Computed values

formula & space group & system & functional & remark & result \\
\hline
tetragonal SrTiO3 & I4/mcm & Ir on Ti's site, net spin 1 μB at charge 0 and 0 μB at charge -1 & DD-r2SCAN & depends on the cell's size; may include a distortion of the host itself; such values missed their lab check & relaxation energy in charge state 0, from the equilibrium geometry of charge state -1 0.80 eV; Huang–Rhys factor in charge state 0, starting from the geometry of charge state -1 14; ħω_eff, charge state q = 0, along the 0/-1 configuration coordinate 46 meV; relaxation energy in charge state -1, from the equilibrium geometry of charge state 0 0.80 eV; Huang–Rhys factor in charge state -1, starting from the geometry of charge state 0 14; ħω_eff, charge state q = -1, along the 0/-1 configuration coordinate 47 meV \\
hcp Ru (10$\bar{1}$3)[1$\bar{2}$10] symmetric tilt grain boundary containing F & - & substituting for Ru 0.7 Å from the boundary plane, one solute atom per 0.67 nm² & DFT (r2SCAN) & this method missed its lab check & E$_{seg}$ relative to a substitutional site in bulk Ru (negative if bound) -1.56 eV \\
elemental silicon (Si) & P6$_3$/mmc, hexagonal & hexagonal-diamond structure, in tension along [0001], other stresses relaxed & RPBE & - & true stress σ at a tensile strain of 1% 1.88 GPa; true stress σ at a tensile strain of 2.5% 4.56 GPa; true stress σ at a tensile strain of 5% 8.62 GPa; true stress σ at a tensile strain of 7.5% 12.1 GPa; true stress σ at a tensile strain of 10% 14.9 GPa; true stress σ at a tensile strain of 12.5% 17.0 GPa \\
CH$_3$CHNCH$_3$ on the Co/Si-terminated (110) surface of CoSi$_2$ & - & - & detailed balance with unit sticking on optB88-vdW//rev-vdW-DF2 & the same calculation in rev-vdW-DF2 missed its lab check on binding energies & log10 k$_{des}$ (s⁻¹) at 200 °C 0.2; log10 k$_{des}$ (s⁻¹) at 300 °C 3.3; log10 k$_{des}$ (s⁻¹) at 400 °C 5.4 \\
amorphous Ga-Zn oxide (Ga:Zn = 2:1) & - & Ga atom (bonded to 5 O; 3.35 Å from the defect) at interstitial H (charge -1; as a hydroxyl; nearest metals Ga at 2.4 Å, Zn at 2.4 Å, Zn at 2.5 Å, Ga at 3.0 Å and Ga at 3.4 Å) & HSE06 on r2SCAN geometries & such values missed their lab check; a learned potential made the glass; metals trap two of the electrons; includes a lasting rearrangement of the glass; the sign means little, as η is near 1 & ⁷¹Ga quadrupolar coupling constant C_Q 20.9 MHz \\
AlN(10$\bar{1}$0) (clean surface) & - & N atom (in C9H17HfN2; bonded to 2 C and Hf, and to Al of the surface; one of 2 alike) of reacted HfCp(NMe2)3 (split into C9H17HfN2 (on Al and N) and C2H6N (on Al)), coverage 0.59 per nm² & r2SCAN ΔSCF on r2SCAN+rVV10 geometries & not checked against measurements; other products may be lower & N 1s binding-energy shift relative to gas-phase HfCp(NMe2)3 (N bonded to 2 C and Hf), averaged over 3 atoms of this kind 0.86 eV; initial-state contribution to the N 1s core-level binding-energy shift relative to N bonded to 2 C and Hf in gaseous HfCp(NMe2)3, averaged over 3 such atoms 1.84 eV; ΔE$_{FS}$(N 1s) relative to N bonded to 2 C and Hf in gaseous HfCp(NMe2)3, mean over 3 such atoms -0.98 eV \\
the reaction Rh(cod)(Cp)* → Rh(cyclo[CH2CH2CHCHCH2CHCHCH])(Cp)* + H* on Rh(211) precovered with 7.9 NH per nm² & - & 1.78 nm² cell, cod: 1,5-cyclooctadiene & harmonic transition-state theory on rev-vdW-DF2 & this method missed its lab check on clean surfaces' barriers; any barrier to entering the layer is left out; may be too fast, as any rise to the separated fragments isn't counted & base-10 logarithm of the reaction probability per incident gas molecule at 300 °C, if not blocked by the layer -6.7 \\
gallium mononitride (GaN) & - & B$_{Ga}$–Fe$_{Ga}$ pair, charge 0, spin 5/2, about C1 symmetry, nucleus: N with 3 Ga at 1.95 Å and 1 Fe at 1.96 Å, 1.96 Å from the atom with the most spin & r2SCAN on HSE06 geometries & in a test radical the isotropic part was over 25% off the all-electron value & ¹⁴N isotropic hyperfine coupling constant 6.62 MHz; ¹⁴N anisotropic hyperfine constant b (A∥ = a + 2b) 1.06 MHz \\
amorphous Al$_2$O$_3$ film on amorphous In$_3$GaZn$_2$O$_8$ & - & added Ti atom (bonded to 5 O at 1.74 to 2.08 Å; 2.3 Å into the amorphous In3GaZn2O8 from the interface) at Ti on In's site with added H (charge +2; 1.9 Å into the amorphous In3GaZn2O8 from the interface) in a stack & PBEsol ΔSCF on HSE06 geometries & atoms' shifts narrowly missed their lab check; one small model of the interface; a final state kept from drawing electrons into an empty level & Ti 2p3/2 BE vs. amorphous In$_3$GaZn$_2$O$_8$ VBM (calibrated to one measured line) 456.81 eV \\
Pca2₁ Hf$_{0.5}$Zr$_{0.5}$O$_2$ with 6.25% Ca on cation sites, compensated by vacancies on 3.12% of O sites & - & clamped to the polar phase's (111) plane at -2% biaxial strain, in its own lowest orientation, one quasi-random Hf15Zr15Ca2O62 cell & HSE06 on r2SCAN+rVV10 geometries & not checked against measurements & total energy difference with respect to the Pca2_1 ferroelectric film 0.0 meV per formula unit \\
tetragonal (P42/nmc) Hf0.25Zr0.75O2 with Ga on 6.25% of the cation sites and compensating vacancies on 1.56% of the O sites & - & stress-free, one quasi-random Zr23Hf7Ga2O63 cell & r2SCAN+rVV10 & not checked against measurements & Hill-averaged bulk modulus 188 GPa; VRH shear modulus 66 GPa \\
GaAs(110) passivated with one OH group on every outermost Ga and one H atom on every outermost As & - & those unreacted O-H bonds that were held in place (1 per cell) around the step O-H* + MoO2Cl2 → O-MoO2Cl* + HCl, 1.4 nm² cell & finite-field PBEsol & not checked against measurements; the product may have lower forms; each bond is taken as a local mode & combined infrared band strength of their stretches following the step, for polarisation normal to the surface 3 km/mol \\